{"formula": "NpAc2Cs3Te6", "sg": "C2/m", "xc": "HSE06 hybrid DFT", "theoretical least direct gap [eV]": 2.37}
{"formula": "Zn5Rh6Si", "sg": "Immm", "xc": "r2SCAN meta-GGA", "unscreened plasma energy of free electrons [eV]": 5.99, "least unscreened plasma energy over polarisations [eV]": 5.82, "lowest plasmon [eV]": 19.36, "sunlight absorbed by an opaque piece [%]": 40, "daylight through a 10 nm film [%]": 28, "width of hyperbolic range [eV]": 0.00}